Computed values

Crystal, Symmetry, Method, Lowest zone-center optical phonon frequency (negative if imaginary) [cm-1]
HfTiZr2O8, Immm, PET-OMAD-S (machine-learned potential), 55.57